First-principles data

* double perovskite Ba$_2$YSbO$_6$: r²SCAN density 6.44 g/cm³, cohesive energy 5.73 eV/atom
* AgCuB$_2$S$_4$ (I-4, tetragonal): GGA-PBE density 4.34 g/cm³, cohesive energy 4.11 eV/atom
* Ba(OH)F·H2O (Pmm2): r²SCAN+rVV10 density 4.59 g/cm³, energy above competing phases 50 meV/atom, cohesive energy 4.30 eV/atom
* TiCo$_2$PtH (P4/mmm, tetragonal): r²SCAN density 11.36 g/cm³, cohesive energy 4.73 eV/atom, states at Fermi level 0.24 per eV per atom